First-principles data

film of Tm(10-11) [P63/mmc] on ScPtSb(110) [F-43m] by r2SCAN+rVV10 with HSE06 band edges (remark: this method failed a lab check: a barrier's change between two metals on one substrate; 4f levels left out) => electron barrier 0.700 eV, hole barrier 0.0769 eV